Calculated properties

compound  symmetry  system  theory  remark  formation energy E_f [eV]
InAlAsSb  Cm, monoclinic  neutral point defect V_Sb (site 1 of 4), 32 atoms per supercell, pure elements as reference  DFT (PBEsol)  -  2.54
Ge2Si9C  Cm, monoclinic  neutral point defect V_Si (site 2 of 5), 48 atoms per supercell, pure elements as reference  DFT (PBEsol)  doubtful  1.97
La5Zn2Sn  I4/mcm, tetragonal  neutral point defect V_La (14-fold site), 32 atoms per supercell, pure elements as reference  r2SCAN meta-GGA  -  1.66
FeGe3  P-1, triclinic  neutral point defect V_Ge (site 3 of 3), 32-atom supercell, Fe-rich conditions  MACE-MPA-0 (machine-learned potential)  -  0.91
NbW7  R-3m, rhombohedral  neutral point defect W_Nb, 32-atom supercell, Nb-rich conditions  HSE06 hybrid DFT  doubtful: it includes the strain energy of another functional's geometry  0.40
TaPt2S2Se4  P3m1, trigonal  neutral point defect Ta_Pt (next to 3 S and 3 Se), 36 atoms per supercell, pure elements as reference  r2SCAN+rVV10  doubtful: it includes the strain energy of another functional's geometry  -0.96
La2Rh4CuSn3  P-4m2, tetragonal  neutral point defect V_Rh (site 1 of 3), 30 atoms per supercell, pure elements as reference  HSE06 hybrid DFT  doubtful: it includes the strain energy of another functional's geometry  1.63
Cd5S4Se  R-3m  neutral Se-on-Cd antisite (site 3 of 3), 30-atom cell, from the pure elements  r2SCAN meta-GGA  -  2.46
AgCuIn2Sn2S8  Imm2, orthorhombic  neutral point defect Sn_S (next to 1 Cu, 1 In and 2 Sn), 28 atoms per supercell, pure elements as reference  r2SCAN meta-GGA  doubtful: it includes the strain energy of another functional's geometry  2.87
Hf3Ti2N5  I4/mmm  neutral Hf vacancy (site 2 of 2), 50-atom cell, from the pure elements  HSE06 hybrid DFT  doubtful: it includes the strain energy of another functional's geometry  1.77
Bi4Sb2SeTe8  P3m1, trigonal  neutral point defect Bi_Sb (site 2 of 2), 45 atoms per supercell, pure elements as reference  rVV10  -  -0.28
Nb3Mo3AgAl  R3, rhombohedral  neutral point defect Nb_Ag, 32 atoms per supercell, pure elements as reference  r2SCAN+SOC  doubtful: it includes the strain energy of another functional's geometry  -1.30
zirconium monotelluride  -  neutral point defect V_Zr in a sheet, 36-atom supercell, Zr-rich conditions  r2SCAN+D3(BJ)-ATM  doubtful: it includes the strain energy of another functional's geometry  0.94
PtCu6Zn  P4/mmm  neutral Zn vacancy, 32-atom cell, from the pure elements  DFT-LDA  doubtful: it includes the strain energy of another functional's geometry  2.57
CsNiC2N2Br  I4/mmm, tetragonal  neutral point defect Ni_Br, 28 atoms per supercell, pure elements as reference  BEEF-vdW  -  4.98
NiZn2Al6  P31m, trigonal  neutral point defect V_Al (4-fold site), 27 atoms per supercell, pure elements as reference  HSE06 hybrid DFT  doubtful: it includes the strain energy of another functional's geometry  1.18